Computed values

| compound | symmetry | theory | longitudinal sound velocity [km/s] | transverse elastic wave velocity [km/s] | characteristic Debye temperature Θ [K] |
|---|---|---|---|---|---|
| EuZn2P2 | P-3m1 | revPBE+D3 | 4.70 | 2.72 | 337 |